Relaxed structures from a DFT study of interstitial O near the interface of HfO2/SiO2 on Si0.5Ge0.5(001) strained to Si

They can include metastable forms and reference structures, such as a clean host or a free molecule. Learned potentials proposed many of the starting structures, and made any amorphous part.

A periodic cell (Ge40H4Hf33O131Si82, charge -2), relaxed in HSE06:
290
Lattice="10.8885 0 0 0 10.8885 0 1.0953 -0.3708 38.3968" pbc="T T T"
O 8.292 8.116 0.008
Si 4.021 3.859 0.173
Si 9.444 9.255 0.157
Si 4.031 9.419 0.234
Si 1.605 1.732 0.277
Si 1.965 7.056 0.263
Si 7.472 1.786 0.447
Si 9.109 3.583 0.436
Si 7.194 6.969 0.355
Si 0.195 8.107 1.44
Si 2.826 0.079 1.484
Si 5.634 2.737 1.528
Si 8.462 0.022 1.591
Si 8.309 5.397 1.645
Si 3.024 5.489 1.592
Ge 5.58 8.204 1.557
Ge 0.07 2.779 1.684
Si 4.243 1.378 2.893
Si 9.746 6.776 2.914
Ge 1.562 9.488 2.88
Ge 6.953 4.056 3.034
Ge 1.544 4.189 2.994
Ge 7.001 9.585 2.97
Ge 9.762 1.285 3.123
Ge 4.319 6.813 3.076
Si 5.582 0.062 4.34
Si 2.906 2.715 4.308
Si 8.4 8.154 4.301
Si 8.367 2.715 4.419
Si 11.002 5.468 4.399
Si 2.916 8.213 4.402
Ge 5.681 5.43 4.498
Ge 0.279 10.807 4.459
Ge 1.468 6.839 5.739
Ge 1.585 1.415 5.826
Ge 6.996 1.351 5.779
Ge 4.194 4.04 5.786
Si 9.716 4.065 5.81
Ge 7.11 6.858 5.826
Ge 9.66 9.518 5.805
Si 4.259 9.634 5.756
O 4.208 6.931 6.154
Si 3.183 5.806 7.001
Si 5.329 7.939 7.013
Si 2.952 0.049 7.206
Si 8.325 -0.004 7.214
Ge 5.607 2.712 7.195
Si 11.081 2.763 7.232
Si 8.416 5.444 7.209
Ge 11.033 8.156 7.229
Ge 1.711 4.248 8.412
Ge 6.909 9.396 8.444
Si 9.7 1.359 8.556
Ge 6.988 4.115 8.606
Ge 1.582 9.539 8.602
Ge 4.273 1.375 8.677
Ge 9.699 6.792 8.693
Si 4.284 6.804 8.837
Ge 5.727 -0.032 9.988
Si 11.011 -0.019 9.957
Si 8.348 2.696 9.966
Si 2.929 2.86 9.956
Ge 11.154 5.398 10.007
Si 8.327 8.231 10
Si 5.635 5.416 10.103
Si 2.924 8.199 10.08
Ge 1.563 1.39 11.212
Ge 9.649 4.086 11.379
Ge 7.015 6.827 11.418
Si 9.679 9.539 11.432
Ge 4.318 9.562 11.439
Ge 7.028 1.377 11.482
Si 4.293 4.082 11.481
Ge 1.555 6.846 11.462
Si 2.936 0.128 12.657
Ge 11.045 2.639 12.685
Si 2.979 5.511 12.827
Si 8.347 5.481 12.82
Si 11.035 8.199 12.822
Si 8.343 -0.046 12.905
Si 5.627 2.726 12.89
Ge 5.669 8.174 12.918
Ge 1.55 4.067 14.011
Ge 1.628 9.62 14.033
Si 4.256 1.318 14.188
Si 9.705 6.827 14.199
Ge 9.752 1.291 14.254
Ge 6.985 4.133 14.289
Ge 4.213 6.873 14.386
Ge 7.038 9.524 14.475
Si 2.639 2.511 15.373
Si 10.909 5.215 15.355
Si 0.56 0.203 15.512
Si 8.711 2.995 15.479
Si 3.276 8.789 15.522
Si 5.061 10.428 15.523
Si 5.865 5.773 15.645
Si 8.251 7.836 15.773
O 1.573 1.409 15.954
O 9.821 4.112 15.978
O 7.053 6.787 16.125
H 0.772 5.836 16.47
O 3.091 3.31 16.732
O 8.153 2.25 16.834
H 5.287 0.001 16.926
O 11.221 10.288 16.94
O 2.511 8.687 17.017
O 5.165 5.378 17.072
O 8.944 8.075 17.273
Si 1.309 9.377 17.864
Si 7.887 2.726 18.34
Si 2.615 3.377 18.262
O 6.489 3.536 18.35
O 1.096 3.977 18.408
O 10.066 5.92 18.359
Si 5.326 4.644 18.475
Si 9.822 7.513 18.509
O 11.254 8.256 18.562
O 9.253 3.475 18.84
O 2.694 1.902 18.903
O 3.836 4.205 18.974
Si 10.534 4.491 18.966
O 1.987 10.25 19.059
O 7.533 1.478 19.286
O 5.931 5.593 19.651
Si 2.09 0.764 19.846
O 9.049 7.76 19.959
O 0.59 1.28 20.232
O 6.702 10.075 20.313
O 10.752 4.716 20.55
Si 7.571 0.546 20.578
O 9.157 0.246 20.815
Si 6.396 5.191 21.144
O 2.955 0.609 21.204
Si 10.423 1.035 21.395
O 7.84 4.546 21.433
Si 9.225 7.988 21.549
Hf 6.027 8.792 21.619
O 5.3 4.162 21.789
O 6.392 6.66 21.857
O 7.094 1.217 21.963
O 3.274 5.773 22.009
O 10.375 8.948 21.971
Hf 9.741 4.468 22.144
O 10.06 2.414 22.245
O 4.181 8.241 22.226
O 9.346 6.576 22.403
O 7.875 8.552 22.371
O 2.865 3.166 22.519
Si 3.906 4.381 22.534
O 1.585 7.717 22.49
O 11.087 0.287 22.674
Si 3.044 7.201 22.709
O 5.453 10.256 22.906
Hf 3.154 1.048 23.106
O 11.299 4.812 23.486
Hf 0.726 9.247 23.468
O 2.626 9.969 23.619
Hf 7.606 6.636 23.656
Hf 6.604 0.856 23.848
O 4.914 1.941 23.902
O 1.609 1.829 24.065
O 3.863 4.613 24.189
O 6.494 5.014 24.162
Hf 10.462 1.553 24.287
O 8.431 1.989 24.337
O 8.878 4.875 24.287
O 3.375 7.221 24.381
O 5.908 7.613 24.389
Hf 1.865 3.839 24.512
Hf 4.476 9.201 24.454
O 11.489 7.838 24.998
Hf 10.449 6.043 25.06
O 8.754 7.45 25.115
O 10.662 10.617 25.067
O 6.248 10.164 25.223
Hf 7.524 3.615 25.346
Hf 5.07 5.926 25.325
O 3.741 0.339 25.403
O 11.028 3.073 25.596
O 1.401 5.494 25.789
O 6.598 1.685 25.855
Hf 4.563 2.193 26.037
O 2.741 3.013 26.226
O 5.611 4.013 26.265
Hf 2.185 7.324 26.344
O 3.737 8.783 26.357
O 6.726 6.274 26.662
O 3.781 6.033 26.839
O 9.815 6.007 26.937
O 8.634 9.774 26.854
Hf 6.85 -0.235 27.085
Hf 8.329 7.586 27.115
Hf 10.554 10.43 27.124
O 1.485 0.775 27.181
O 8.015 3.762 27.238
O 1.311 9.126 27.205
Hf 3.048 10.475 27.245
O 9.957 1.458 27.373
Hf 0.968 2.713 27.498
O 4.725 0.901 27.675
O 6.525 8.833 27.886
Hf 6.542 4.922 28.23
O 1.981 6.913 28.398
O 10.002 7.944 28.35
O 7.292 1.149 28.509
O 10.416 3.92 28.524
O 2.27 3.794 28.646
Hf 8.904 2.504 28.712
O 4.939 3.689 28.798
Hf 3.41 5.473 28.827
O 8.054 6.182 28.873
Hf 9.986 5.861 29.083
O 5.249 6.403 29.172
O 2.801 9.731 29.208
O 10.651 10.334 29.197
Hf 0.86 8.514 29.313
Hf 5.628 1.89 29.538
O 0.953 1.874 29.673
O 7.332 3.474 29.735
Hf 5.792 8.342 29.719
O 5.443 10.502 29.981
O 3.758 1.519 30.211
O 11.102 6.934 30.43
Hf 2.384 2.978 30.533
O 9.306 1.881 30.59
O 2.928 5.106 30.701
O 7.406 8.212 30.69
Hf 10.925 0.489 30.914
Hf 3.648 10.381 30.858
O 9.576 4.662 31.065
O 4.44 8.493 31.212
O 0.918 9.359 31.214
O 5.876 2.512 31.563
Hf 7.961 3.251 31.736
O 1.974 0.85 31.914
O 1.087 3.688 31.981
Si 10.608 4.499 32.289
Si 7.744 8.402 32.257
O 3.532 3.385 32.385
O 7.095 4.933 32.392
O 9.203 7.838 32.499
Hf 11.193 7.87 32.492
O 9.903 0.103 32.593
O 2.428 7.215 32.579
O 7.5 9.948 32.624
Si 4.856 2.601 32.841
Hf 2.545 5.189 32.798
O 7.831 1.696 32.924
O 11.271 5.812 32.935
O 3.234 9.84 33.01
O 6.535 7.591 33.069
Si 8.433 0.245 33.245
O 4.28 1.107 33.162
Si 2.768 0.475 33.311
O 4.76 5.957 33.258
Hf 4.083 7.954 33.3
O 9.785 3.587 33.378
Si 6.408 5.941 33.417
O 5.458 3.305 34.171
O 11.194 8.728 34.26
O 1.941 0.778 34.616
O 2.479 5.218 34.739
O 7.216 5.841 34.816
O 8.272 0.063 34.855
Si 10.008 3.425 35.058
O 3.445 7.619 35.131
O 11.538 2.875 35.359
O 8.808 2.489 35.541
O 9.284 7.454 35.542
O 3.508 2.524 35.608
O 9.653 4.906 35.57
Si 5.132 2.79 35.715
Si 10.769 8.142 35.706
O 6.22 1.562 35.816
Si 1.981 1.945 35.765
Si 8.51 6.054 35.8
Si 2.47 6.46 35.781
Si 7.829 1.231 35.887
O 11.847 6.98 36.007
O 5.459 3.792 36.943
O 10.833 9.206 36.942
O 1.897 1.24 37.203
O 2.878 5.891 37.23
O 7.886 5.972 37.279
O 8.177 0.767 37.367
H 5.736 9.581 37.378
H 10.668 3.554 37.469
O 4.008 7.933 38.184
O 3.932 2.381 38.351

A periodic cell (Ge40H4Hf33O131Si82, charge +1, net moment 1 μB), relaxed in HSE06:
290
Lattice="10.8885 0 0 0 10.8885 0 1.0953 -0.3708 38.3968" pbc="T T T"
O 2.823 2.773 0.034
Si 4.01 3.883 0.144
O 8.282 8.14 0.08
Si 9.433 9.282 0.12
Si 1.943 7.075 0.219
Si 4.004 9.467 0.208
Si 1.576 1.757 0.257
Si 7.174 6.986 0.32
Si 7.458 1.818 0.419
Si 9.089 3.626 0.431
Si 0.171 8.122 1.421
Si 2.81 0.121 1.484
Si 5.623 2.776 1.527
Ge 5.571 8.254 1.515
Si 8.452 0.054 1.562
Si 2.997 5.51 1.561
Ge 10.934 2.81 1.67
Si 8.26 5.422 1.654
Si 4.227 1.422 2.882
Si 9.704 6.807 2.887
Ge 1.506 9.542 2.851
Ge 6.983 9.622 2.929
Ge 1.526 4.22 2.958
Ge 4.287 6.864 3.005
Ge 9.723 1.333 3.098
Ge 6.902 4.103 3.056
Si 5.558 0.08 4.307
Si 2.899 2.776 4.298
Si 10.974 5.498 4.348
Si 8.348 8.177 4.283
Si 2.886 8.258 4.329
Ge 0.235 -0.034 4.449
Si 8.334 2.751 4.427
Ge 5.605 5.508 4.485
Ge 1.459 6.883 5.652
Si 4.24 9.623 5.709
Ge 1.593 1.44 5.787
Ge 6.945 1.379 5.762
Ge 4.167 4.128 5.797
Si 9.7 4.115 5.788
Ge 7.036 6.883 5.825
Ge 9.635 9.522 5.767
Si 2.765 5.556 7.079
Si 5.579 8.289 7.106
Si 8.331 0.037 7.185
Si 2.936 0.055 7.177
Ge 5.605 2.776 7.213
Si 11.053 2.753 7.194
Si 8.38 5.455 7.213
Ge 11.037 8.188 7.2
Si 4.038 7.03 8.348
Si 9.724 1.343 8.565
Ge 4.272 1.382 8.629
Ge 7.107 4.02 8.639
Ge 1.575 4.128 8.566
Ge 9.705 6.804 8.642
Ge 7.011 9.528 8.58
Ge 1.52 9.617 8.571
O 4.817 5.962 9.274
Si 2.879 8.261 9.948
Ge 5.69 0.027 10.048
Si 11 -0.008 9.983
Si 8.42 2.627 10.014
Si 2.98 2.818 10.018
Si 8.361 8.18 10.049
Ge 11.095 5.435 10.069
Si 5.841 5.188 10.246
Ge 1.588 1.354 11.239
Ge 9.674 4.046 11.431
Ge 1.64 6.837 11.411
Ge 4.326 9.491 11.396
Ge 7.072 1.345 11.53
Ge 7.076 6.768 11.479
Si 9.711 9.511 11.452
Si 4.367 3.977 11.58
Si 2.972 0.068 12.67
Ge 11.094 2.61 12.735
Si 3.033 5.484 12.817
Si 11.098 8.154 12.811
Si 8.37 -0.099 12.937
Si 8.395 5.437 12.907
Ge 5.691 8.139 12.922
Si 5.679 2.643 12.991
Ge 1.607 4.055 14.016
Ge 1.656 9.581 14.04
Si 4.283 1.237 14.233
Si 9.78 6.796 14.224
Ge 9.776 1.253 14.262
Ge 7.018 4.086 14.357
Ge 4.237 6.846 14.388
Ge 7.057 9.478 14.492
Si 2.671 2.484 15.396
Si 10.977 5.185 15.397
Si 0.579 0.161 15.527
Si 8.758 2.947 15.532
Si 3.286 8.745 15.553
Si 5.088 10.366 15.573
Si 5.879 5.744 15.678
Si 8.302 7.802 15.793
O 1.578 1.387 15.908
O 9.884 4.067 15.951
O 7.099 6.744 16.072
H 0.855 5.793 16.501
O 3.096 3.29 16.733
O 8.224 2.179 16.858
O 11.248 10.24 16.926
H 5.344 -0.062 16.965
O 2.514 8.64 17.015
O 5.144 5.414 17.081
O 8.974 8.053 17.266
Si 1.327 9.344 17.896
O 6.524 3.556 18.2
Si 2.626 3.353 18.286
O 10.087 5.894 18.317
Si 7.899 2.716 18.354
O 1.111 3.965 18.401
Si 5.35 4.63 18.474
Si 9.835 7.478 18.534
O 11.268 8.224 18.56
O 9.268 3.467 18.82
O 2.7 1.867 18.881
O 3.866 4.172 18.959
Si 10.549 4.48 18.988
O 2.016 10.236 19.045
O 7.468 1.511 19.306
O 5.973 5.553 19.638
Si 2.104 0.747 19.867
O 9.046 7.73 19.947
O 0.6 1.256 20.218
O 6.693 10.073 20.299
Si 7.559 0.541 20.584
O 10.76 4.728 20.551
O 9.157 0.264 20.748
O 2.972 0.594 21.205
Si 6.411 5.185 21.157
Si 10.415 1.03 21.38
O 7.852 4.528 21.417
Si 9.228 7.985 21.547
Hf 6.023 8.803 21.636
O 5.304 4.16 21.779
O 6.406 6.663 21.837
O 10.395 8.944 21.913
O 7.11 1.198 21.975
O 3.279 5.765 21.998
O 10.06 2.415 22.217
Hf 9.742 4.465 22.164
O 4.177 8.235 22.194
O 9.343 6.576 22.393
O 7.886 8.563 22.361
O 2.876 3.156 22.509
Si 3.911 4.376 22.533
O 1.584 7.708 22.474
O 11.055 0.277 22.663
Si 3.045 7.196 22.695
O 5.435 10.268 22.908
Hf 3.166 1.045 23.125
Hf 0.723 9.237 23.449
O 11.303 4.814 23.477
O 2.615 9.963 23.609
Hf 7.607 6.648 23.658
Hf 6.604 0.854 23.864
O 4.923 1.953 23.906
O 1.603 1.826 24.048
O 3.863 4.612 24.184
O 6.496 5.024 24.152
Hf 10.457 1.548 24.279
O 8.429 1.996 24.329
O 8.881 4.874 24.27
O 3.377 7.223 24.368
O 5.906 7.624 24.365
Hf 1.865 3.837 24.506
Hf 4.465 9.203 24.455
O 11.487 7.834 24.982
Hf 10.45 6.04 25.059
O 8.757 7.452 25.11
O 10.659 10.616 25.058
O 6.237 10.165 25.226
Hf 7.523 3.619 25.341
Hf 5.066 5.933 25.315
O 3.73 0.348 25.382
O 11.024 3.075 25.583
O 1.4 5.493 25.785
O 6.6 1.687 25.861
Hf 4.563 2.206 26.037
O 2.735 3.013 26.219
O 5.609 4.021 26.257
Hf 2.178 7.327 26.334
O 3.729 8.788 26.35
O 6.721 6.281 26.651
O 3.779 6.04 26.833
O 8.627 9.776 26.846
O 9.809 6.004 26.933
Hf 6.845 -0.237 27.086
Hf 8.322 7.592 27.108
Hf 10.546 10.436 27.111
O 1.474 0.783 27.178
O 8.008 3.765 27.235
O 1.3 9.13 27.193
Hf 3.037 10.484 27.229
O 9.947 1.465 27.363
Hf 0.955 2.72 27.483
O 4.71 0.907 27.67
O 6.527 8.827 27.885
Hf 6.531 4.929 28.219
O 9.996 7.943 28.343
O 1.961 6.91 28.389
O 7.28 1.147 28.512
O 10.406 3.921 28.527
O 2.26 3.794 28.643
Hf 8.892 2.507 28.699
O 4.926 3.687 28.786
Hf 3.398 5.477 28.811
O 8.045 6.183 28.869
Hf 9.977 5.866 29.067
O 5.237 6.403 29.17
O 2.788 9.727 29.189
O 10.64 10.337 29.191
Hf 0.853 8.52 29.294
Hf 5.613 1.892 29.521
O 0.94 1.875 29.68
O 7.314 3.473 29.73
Hf 5.789 8.34 29.71
O 5.42 10.489 29.965
O 3.75 1.517 30.223
O 11.083 6.948 30.436
Hf 2.374 2.978 30.522
O 9.284 1.881 30.592
O 2.913 5.117 30.697
O 7.401 8.228 30.694
Hf 3.625 10.375 30.835
Hf 10.909 0.494 30.901
O 9.558 4.657 31.076
O 4.429 8.489 31.214
O 0.925 9.369 31.203
O 5.873 2.502 31.566
Hf 7.946 3.248 31.713
O 1.965 0.859 31.922
O 1.083 3.698 31.982
Si 10.603 4.505 32.285
Si 7.732 8.421 32.258
O 3.526 3.398 32.383
O 7.09 4.931 32.401
O 9.189 7.858 32.526
Hf 11.178 7.872 32.45
O 9.898 0.105 32.599
O 2.416 7.226 32.58
O 7.482 9.963 32.644
Si 4.846 2.61 32.829
Hf 2.534 5.2 32.768
O 11.258 5.821 32.935
O 7.834 1.72 32.961
O 3.239 9.854 33.017
O 6.524 7.601 33.07
Si 8.429 0.258 33.242
O 4.269 1.136 33.215
Si 2.764 0.485 33.307
O 4.749 5.963 33.262
Hf 4.08 7.966 33.267
O 9.798 3.591 33.396
Si 6.396 5.952 33.401
O 5.442 3.327 34.169
O 11.208 8.721 34.253
O 1.938 0.791 34.624
O 2.454 5.222 34.736
O 7.206 5.854 34.817
O 8.279 0.077 34.868
Si 10.003 3.44 35.047
O 3.445 7.636 35.136
O 11.524 2.889 35.412
O 8.815 2.513 35.591
O 9.651 4.915 35.594
O 9.283 7.467 35.577
O 3.499 2.541 35.666
Si 5.121 2.804 35.688
Si 2.467 6.476 35.743
Si 10.776 8.145 35.679
O 6.212 1.587 35.835
Si 1.97 1.958 35.751
Si 8.505 6.063 35.771
Si 7.821 1.255 35.865
O 11.855 7.008 36.066
O 5.444 3.8 36.947
O 10.81 9.223 36.934
O 1.882 1.254 37.212
O 2.889 5.907 37.215
O 7.88 5.987 37.272
O 8.133 0.795 37.377
H 5.698 9.64 37.36
H 10.668 3.677 37.502
O 3.97 7.983 38.225
